Calculations on Zr7C3N4 [C2/m] (+0.8% biaxial strain in the (001) plane) with DFT (PBEsol) yield a density of states within about 0.4 eV of the Fermi level of 0.270 states/eV per atom. Calculations on monoclinic SnSi₃O₈ [P2/m, #10] (ε_[001] = -0.75%, uniaxial) with DFT (PBEsol) yield a lattice constant a of 4.326 Å, a lattice constant b of 2.820 Å, a lattice constant c of 8.709 Å, a density of 5.172 g/cm³, a mean distance to the nearest neighbour of 1.808 Å and a shortest distance from Sn to its first shell of neighbours of 1.988 Å. Calculations on tetragonal Cd₃Pb₃S₂Se₄ [P4mm, #99] ((110) biaxial strain, ε = -1.6%) with DFT (PBE) yield a volume of 25.5 Å³ per atom. With DFT (PBEsol), we obtain for hexagonal TiSiO₄ [P6₃mc, #186] ((0001) biaxial strain, ε = -0.5%) a volume of 20.7 Å³ per atom.